DFT results

PBEsol run on B2 LiAu (remark: doubtful) finished: mean carrier speed at the Fermi energy = 9.332 10⁵ m/s
r2SCAN run on CoTi (Pm-3m, No. 221), at 6 GPa (remark: doubtful) finished: mean carrier speed at the Fermi energy = 3.101 10⁵ m/s
PBEsol run on La3Al (Pm-3m, No. 221) (remark: doubtful) finished: mean carrier speed at the Fermi energy = 3.136 10⁵ m/s
SCAN run on LiIr (P-6m2) finished: mean carrier speed at the Fermi energy = 4.465 10⁵ m/s
PBE+D3 run on Hg (P6/mmm, No. 191), +1.6% uniaxial strain along [0001] finished: mean carrier speed at the Fermi energy = 9.884 10⁵ m/s
LDA run on InSn3 (Fm-3m) (remark: doubtful) finished: mean carrier speed at the Fermi energy = 10.88 10⁵ m/s
rVV10 run on HfSTe (P3m1, No. 156) finished: mean carrier speed at the Fermi energy = 3.246 10⁵ m/s
PBEsol run on In3Ga (Cmmm), -3% biaxial strain in the (100) plane (remark: doubtful) finished: mean carrier speed at the Fermi energy = 11.17 10⁵ m/s, strain energy per atom = 9.698 meV atom⁻¹
r2SCAN run on B2 CoFe (Pm-3m) (remark: doubtful) finished: mean carrier speed at the Fermi energy = 6.189 10⁵ m/s
PBE+D4 run on Sb (Pm-3m, No. 221) finished: mean carrier speed at the Fermi energy = 15.83 10⁵ m/s
optB88-vdW run on In2NP (P-6m2, No. 187) finished: mean carrier speed at the Fermi energy = 2.180 10⁵ m/s
RPBE run on ScInSiS (P3m1) finished: mean carrier speed at the Fermi energy = 2.531 10⁵ m/s
PBE+D3(BJ) run on AgScO2 (P4/mmm, No. 123) finished: mean carrier speed at the Fermi energy = 2.140 10⁵ m/s, elastic modulus C11 = 329.2 GPa, elastic modulus C12 = 139.0 GPa, elastic modulus C13 = 26.48 GPa, elastic modulus C33 = 88.54 GPa, elastic modulus C44 = -13.89 GPa
PBEsol run on hcp Pd (remark: doubtful) finished: mean carrier speed at the Fermi energy = 2.486 10⁵ m/s
PBE run on hcp Co (P63/mmc, No. 194), +1% biaxial strain in the (0001) plane (remark: doubtful) finished: mean carrier speed at the Fermi energy = 3.460 10⁵ m/s
PBE run on EuSrSeTe (R3m), -3% uniaxial strain along [0001] finished: mean carrier speed at the Fermi energy = 1.260 10⁵ m/s, maximum local spin moment = 6.611 Bohr magnetons, strain energy per atom = 4.554 meV atom⁻¹, axial stress under uniaxial loading (tensile positive) = -1.382 GPa